Calculated properties

clean W(110) surface, reaction [C4H11O3Si]* + Mo(CO)6 → [C4H11O3Si]Mo(CO)5* + CO at a full inhibitor layer of butyltrihydroxysilane (bound by Si(nBu)(OH)3 → SiC4H11O3* + ½ H2; 5.4 per nm²), less one molecule per cell,, in-plane cell area 1.48 nm² by optB88-vdW//r²SCAN+rVV10 (remark: not checked against measurements; the reference layer relaxed to a lower form; the separated products may be too high) => E(separated products) − E(separated reactants) 1.30 eV
gaseous InOCl, name: chlorooxoindium by PBE0-D3(BJ)//ωB97X-D3(BJ) (remark: not checked against measurements) => vertical IP 9.51 eV, adiabatic ionisation energy 9.29 eV, vertical EA 1.04 eV, EA_adiab 2.12 eV, vertical photodetachment energy of the anion 3.12 eV